Calculated properties

r2SCAN, against HSE06's band edges gives an interstitial H atom (H_{i}) in Ag12Ge6OS12 (P1) a depth of the donor charge transition level from the CBM of 0.82 eV, an energy of the defect's acceptor level (E_VBM = 0) of 1.29 eV, an energy separation between the deepest defect level and the nearest band edge of 0.82 eV and a formation energy of H_i⁺ at the VBM relative to H2 gas of 0.28 eV. LAK gives Be11Al2Si11P24 (C2) a calculated band gap of 1.89 eV. r2SCAN+rVV10 predicts that a (311) slab of TcIn26P26Se (F-43m) has a surface energy σ of 1.02 J m⁻². r2SCAN+D4 gives CrTe3 (P-1) a calculated band gap of 0.00 eV. Experimentally, CrTe3 (P21/c) has a band gap of 0.9 eV (monolayer, film, approximate, MBE-grown).